Computed values

2H-WSe2 (P63/mmc) with Br on 1.56% of the Se sites (5.0×10²⁰ cm⁻³), bulk layered crystal, periodic array of neutral dopants, at the undoped r2SCAN+rVV10 lattice, site symmetry 3m by r2SCAN+rVV10 (remark: not checked against measurements) → mean nearest-neighbor distance of Br 2.621 Å, displacement of Br from the lattice site 0.09 Å, mean nearest-neighbor distance of the replaced atom in the undoped host 2.533 Å